r²SCAN gives Ni on Ti's site in rutile TiO2 (P42/mnm) a distance between Ni and its nearest neighbor O in the +2 charge state of 1.83 Å and an off-center distance of the Ni dopant, charge state +2 of 0.17 Å.
DD-RSH-CAM predicts that a Ni interstitial ($\mathrm{Ni_{i}}$) in rhombohedral YOF (R$\bar{3}$m) has a distance between Ni and its nearest neighbor O in the +4 charge state of 2.01 Å, a distance between Ni and its nearest neighbor O in the +2 charge state of 2.15 Å, a distance between Ni and its nearest neighbor O in the +1 charge state of 2.04 Å, a distance between Ni and its nearest neighbor O in the -1 charge state of 2.05 Å and a distance between Ni and its nearest neighbor O in the -2 charge state of 2.07 Å.